DFT results

transition-state theory on rev-vdW-DF2//r2SCAN+rVV10 (no better than guessing on published processes) run on bare Co(0001) versus amorphous SiO2 with 4.1 OH per nm², initial uptake of MoCl5 after the inhibitor (dimethylamino)trimethylsilane (100 Pa; a full layer wherever it stays), precursor at 10 Pa (remark: this method missed its lab check on sticking probabilities; first steps on ideal surfaces, not a film's selectivity; one patch of a glass that a learned potential made; the slab has a lower form; this approach missed its lab check on selectivity; uptake on Co(0001) is rough) finished: log10(R_Co(0001)/R_SiO2) for uptake at 250 °C = 17.3